Simulation summary

Calculations on lithium aluminum telluride [P3̄m1] with PBEsol yield a calculated energy gap of 0.48 eV.
With HSE06, we obtain for CoSbS [Pmn21] (on the lattice of CoAsS) (remark: doubtful) a calculated energy gap of 0.68 eV. As measured, CoSbS (Pbca) has a band gap of 0.69 eV (undoped, from high-temperature resistivity, Arrhenius fit of resistivity).
Calculations on WRuAl₂ [Ama2] with HSE03+SOC yield a calculated energy gap of 0.00 eV.
With evGW0@r²SCAN, we obtain for Ba₂BeN₂ [I4/mmm] (uniaxial strain ε = -1.5% along [100]) a calculated energy gap of 1.54 eV.